Calculated properties

Within r2SCAN+rVV10, one Ar atom on free-standing graphene with a single C vacancy is found to have a ZPE correction to the energy of the transition state for passing through, relative to the free gas of 0.035 eV. a single H<sub>2</sub> molecule on a free-standing h-BN monolayer with a pore formed by removing one six-membered ring and passivating each of the 6 edge atoms with one H was studied in r2SCAN+rVV10, where its ZPE correction to the energy of the transition state for passing through, relative to the free gas equals 0.117 eV. one Xe atom on free-standing monolayer h-BN with a ten-atom hole (two fused rings) whose 8 rim atoms each carry one H (the relaxed defect's two sides differ, and one is called the upper) was studied in r2SCAN+rVV10, where its ZPE correction to the energy of the transition state for passing through, relative to the free gas equals 0.010 eV. one He atom on free-standing pristine graphene was studied in r2SCAN+rVV10, where its ZPE correction to the energy of the transition state for passing through, relative to the free gas equals 0.241 eV. a single H<sub>2</sub> molecule on suspended graphene with a one-ring hexavacancy whose 6 edge carbons are substituted by oxygen was studied in r2SCAN+rVV10, where its ZPE correction to the energy of the transition state for passing through, relative to the free gas equals 0.070 eV.